Computed values

r2SCAN on r2SCAN+rVV10 geometries run on bare Pnma-NiSi(010) (shortest cell edge along b), Si atom (bonded to 4 Cl, and to Si of the surface) of intact adsorbed SiCl4, coverage 0.89 per nm² (remark: the thin slab distorts; the surface is metastable, as it has a lower form; at best metastable, as a reacted form is lower) finished: Bader charge of Si (ground state) = 1.70 e, Bader charge of Si (with the core hole, counting its charge) = 1.00 e, adsorbate's gain of Bader electrons with the core hole (which overstates the charge transfer) = 0.94
RPBE//r2SCAN+rVV10 run on otherwise clean Ge(001)-2×1 at ε∥ = +1.5%, reaction Cl* + H* → HCl(g) (recombinative desorption) at neighbouring atoms of two dimers in one row (Ge-Cl and Ge-H), 2.64 nm² cell (remark: not checked against measurements) finished: reaction energy (to the separated products) = 1.17 eV, reaction energy (to the adsorbed products, before desorption) = 1.17 eV, desorption energy of the gaseous product = 0.00 eV
optB88-vdW//rev-vdW-DF2 run on reaction Ru(acac)2(CO)2* → Ru(acac)(CO)2* + acac* on Ru(0001) precovered with 5.7 NH per nm², 1.59 nm² cell, acac: acetylacetonate (remark: the same calculation in rev-vdW-DF2 missed its lab check on clean surfaces' barriers; DFT didn't follow the whole path; the clean surface's value is doubtful) finished: energy of the transition state less that on the clean surface, both relative to the gas = 0.66 eV
PBE0-D3(BJ)//ωB97X-D3(BJ) run on gas-phase abstraction Ir(EtCp)(chd) + OH → Ir(cyclo[C(CH2CH2)CHCHCHCH])(chd) + H2O, chd: 1,3-cyclohexadiene (remark: the same calculation in ωB97M-V missed its lab check on activation energies) finished: activation enthalpy at 298 K (from separated reactants, doublet path) = -21.8 kJ/mol